We ran hybrid DFT (HSE06) on Lu₂Ni₂Al (space group Immm) (remark: not checked against measurements) and found that its G/A (ballistic) across (001) is 0.509 ×10¹⁵ S/m², its G/A (ballistic) across (100) is 0.657 ×10¹⁵ S/m², its G/A (ballistic) across (010) is 0.328 ×10¹⁵ S/m², its G/A (ballistic) across (110) is 0.579 ×10¹⁵ S/m², its G/A (ballistic) across (101) is 0.674 ×10¹⁵ S/m² and its G/A (ballistic) across (011) is 0.392 ×10¹⁵ S/m².